Calculated properties

We ran LDA + Kubo-Greenwood on PBEsol geometries on Zn randomly substituted for Si in TiSi<sub>2</sub> [Fddd] (Si-site fraction 9%, overall site fraction 6.2/100, no phonons, direction-averaged) and found that its ρ<sub>0</sub> is 37.3 uOhm cm and its concentration-normalised residual resistivity of the defects is 6.0 μΩ cm per % of sites.